Crystal	Symmetry	Case	Functional	Remark	Substitutional energy [eV]
ThSi2-type yttrium disilicide	-	Pt substitutional on Si, 1 in 20	DFT-r2SCAN	-	-3.45
Al2PAs	P1	Sb substitutional on As (site 4 of 4), 1 in 8	DFT-HSE06	doubtful: it includes the strain energy of another functional's geometry	1.17
RbGaPH	P3m1	Ba substitutional on Rb, 1 in 9	DFT-PBEsol	-	-0.09
MgLa2Cu4Si3	C222	Zn substituting for Si (5-fold site), 1 in 9	r²SCAN+SOC	doubtful: it includes the strain energy of another functional's geometry	1.01
Hf3Co4Ge4	C2/m	W substituting for Hf (6-fold site), 1 in 9	PET-OMat-S (machine-learned potential)	-	2.88
TiCoSi	P-62m	In substitutional on Ti, 1 in 9	r²SCAN+SOC	doubtful: it includes the strain energy of another functional's geometry	3.05
MgSc2Zr	P4/mmm	Hf substitutional on Zr, 1 in 8	DFT-PBEsol	-	0.06
WPd7	I4/mmm	Au substituting for Pd (next to 8 Pd and 4 W), 1 in 28	PET-MAD-S 1.6 (machine-learned potential)	-	0.75
MgHgTe2	Pmn21	Cd substituting for Hg, 1 in 8	TM	doubtful: it includes the strain energy of another functional's geometry	-0.55
B19 TiPd	Pmma	Zr substituting for Ti, 1 in 16	DFT-HSE06	doubtful: the cells may differ in a second way, such as a distortion that only some of them made, so their differences needn't come from the stated change	-0.21
PtPdAl	Pnma	Hg substitutional on Al, 1 in 8	r²SCAN+SOC	doubtful: it includes the strain energy of another functional's geometry	2.57
trirutile zinc tantalate	-	Ge substitutional on O (site 1 of 2), 1 in 24	DFT (LDA)	doubtful: it includes the strain energy of another functional's geometry	8.74